DFT results

## amorphous InGaZnO_x (In/Ga/Zn molar ratio 2/1/1), In atom (bonded to 6 O; 3.69 Å from the defect) at interstitial H (charge -1; as a hydroxyl; nearest metals In at 2.4 Å, In at 2.6 Å, Zn at 2.6 Å, In at 2.6 Å and In at 3.3 Å)
HSE06 on r²SCAN geometries results
remark: such values missed their lab check, which had only other elements; a learned potential made the glass; it may ionize in a larger cell; metals trap two of the electrons, and in HSE06 such forms are almost never as stable as charge +1
quadrupole coupling C_Q of ¹¹⁵In: -330 MHz

## Mg_Ti defect 1.3 Å beneath the Al-terminated (110) surface of Al<sub>3</sub>Ti
BEEF-vdW on rescaled rev-vdW-DF2 geometries results
remark: the same calculation in rev-vdW-DF2 missed its lab check on pure metals
substitution energy (Mg taken from solid Mg, Ti returned to solid Ti): 1.54 eV
segregation energy (from the like site 4.0 Å deep, negative if this site is favored): -0.01 eV

## cyclo[C(C(CH<sub>2</sub>)(CH<sub>3</sub>))CHCHC(CH<sub>3</sub>)CHCH](ads) + O(ads) → cyclo[C(C(CH)(CH<sub>3</sub>))CHCHC(CH<sub>3</sub>)CHCH](ads) + OH(ads) on Ru(0001)
r²SCAN+rVV10//rev-vdW-DF2 results
remark: the same calculation in rev-vdW-DF2 missed its lab check
activation barrier from the separately adsorbed reactants: 1.74 eV

## splitting of surface-bound Ta(NH)Cl<sub>2</sub> into surface-bound TaCl<sub>2</sub> and NH on the nitrogen-terminated (10-11) face of the epsilon phase of TaN
rev-vdW-DF2 results
remark: this method puts whole depositions too far uphill
reaction energy (each species adsorbed separately): 0.43 eV